VPtTe4 (P2/m), -2% biaxial strain in the (001) plane | GGA-PBE | net magnetization 0.3 μB per atom
ordered InP₀.₇₅As₀.₂₅ (Amm2, No. 38), +3% shear, axes [100] and [001] | GGA-PBE | mean nearest-neighbour (NN) spacing 2.586 Å | distance from indium to the closest atom in its first coordination shell 2.577 Å | maximum first-shell In–neighbour separation r_max 2.654 Å